Computed values

* Li4AgFeO4 (Aea2): PBE+U net spin moment 0.5 μB/atom
* ZrSiC2 (R3m): GGA-PBE volumetric mass density 4.419 g/cm^3, average nearest-neighbor distance 1.983 Å, unit cell dimension a 3.314 Å, unit cell dimension c 16.98 Å, average of the 4 shortest interatomic distances from the Zr site 2.159 Å
* NbTaRuCo5 (Pmm2): r²SCAN longest Nb bond length in the first coordination shell 2.620 Å
* ZrTaTi2Si4 (Pmmm): r²SCAN enthalpy of formation -0.4 eV atom⁻¹
* Ge3SiO8 (C2/m), [100] axis strained uniaxially by -0.8%: PET-OMAD-S (machine-learned potential) E_strain 0.373 meV atom⁻¹, uniaxial stress σ (positive in tension) -1.690 GPa
* Ca2SnSb (Amm2), ε_biax = +2.4% in the (010) plane, all other strains zero: GGA-PBEsol (remark: doubtful) E_strain 9.102 meV atom⁻¹
* wurtzite SiGe (P63mc): r²SCAN volume 21 Å3/atom
* Ga8TeSe7 (P3m1), +1.5% uniaxial strain along [11-20]: PBE+D3(BJ) E_strain 1.297 meV atom⁻¹, uniaxial stress σ (positive in tension) 1.174 GPa
* Cd4Zn2S3Se3 (P3m1): Stillinger-Weber (force field) (remark: without LO-TO splitting) maximum zone-center phonon frequency (no LO-TO splitting) 421 cm-1
* GeSe (germanium selenide), free-standing 2D crystal, in-plane uniaxial ε = +1.6%, ⊥ shortest lattice translation: LAK (remark: doubtful: the k-points may have missed a band edge, or a crossing of bands) CBM effective mass 0.33 m0
* Ni8Ge5Si3 (Pm): r²SCAN electronic DOS in a window of about ±0.4 eV centered on the Fermi energy 0.290 states/eV per atom
* AgAl4 (P-6m2), -1% (11-20) biaxial strain: EAM (force field) (remark: doubtful: it relaxed to a cell whose proportions differ from the given one's by over 8%) volume 17 Å3/atom
* InGaAsSb (R3m), fixed InGaPSb cell: revTPSS electronic DOS in a window of about ±0.2 eV centered on the Fermi energy 0.096 states/eV per atom
* MoCoNiSi6 (I4mm), at 6 GPa: GGA-PBEsol volume 13 Å3/atom
* HfWTi3C5 (R3m), [0001] axis strained uniaxially by +2%: GGA-PBEsol volume 11 Å3/atom
* fcc palladium: GGA-PBE c44 63.81 GPa, Hill-averaged Poisson ratio 0.381, polycrystalline P-wave velocity 4.426 km s⁻¹, transverse wave speed cT in a polycrystalline solid 1.938 km s⁻¹, Debye temperature from elastic wave velocities 262.5 K [measured: C44 = 71.7 GPa (single crystal, 300 K, adiabatic), Poisson's ratio = 0.39 (fcc), longitudinal speed of sound = 4.68 km/s, transverse speed of sound = 1900 m/s (fcc), Debye temperature = 283 K (fcc, 0 K, calorimetric)]